Task: estimate the LAK result for Mg2Ge2AsP3 in C2 (remark: doubtful: it includes the strain energy of another functional's geometry).
Answer: ΔH_f -0.39 eV per atom

Task: estimate the GGA-PBE result for Co1 Ni1 Si4 in No. 166.
Answer: ΔH_f -0.44 eV per atom

Task: estimate the rev-vdW-DF2 result for Ge4AsS2Cl in Pm.
Answer: ΔH_f -0.30 eV per atom

Task: estimate the rSCAN result for α-Ga2O3 in No. 167 (remark: doubtful: it includes the strain energy of another functional's geometry).
Answer: ΔH_f -2.09 eV per atom
As measured, Ga2O3 (C2/m) has a formation enthalpy of -1080 kJ/mol (298 K).